PBEsol on HSE06 geometries run on 3C-SiC [F-43m], C_Si–B_Si complex, 3C polytype, charge 0, spin 1/2, about Cs symmetry, nucleus: C with 4 C at 1.57 to 1.68 Å, part of the defect, 1.57 Å from the atom with the most spin finished: ¹³C isotropic hyperfine parameter a_iso = -16.9 MHz, axial component b of the carbon-13 hyperfine tensor (A∥ = a + 2b) = 0.86 MHz, net unpaired spin inside the atomic Voronoi polyhedron = 0.001 electrons
hybrid DFT (HSE06) run on diamond (C), O_C–B_C complex, charge 0, spin 1/2, about Cs symmetry, nucleus: C with 4 C at 1.53 to 1.55 Å, 2.32 Å from the atom with the most spin, mean of 2 alike finished: ¹³C isotropic hyperfine parameter a_iso = 41.8 MHz, axial component b of the carbon-13 hyperfine tensor (A∥ = a + 2b) = 4.59 MHz, net unpaired spin inside the atomic Voronoi polyhedron = 0.039 electrons, spin-up minus spin-down s occupation in the atom's PAW sphere = 0.006 electrons, integrated p spin density inside the atomic PAW sphere = 0.021 electrons